Calculated properties

With DFT (r2SCAN), we obtain for Fe7Ge (R-3m) a bulk modulus B0 of 172 GPa.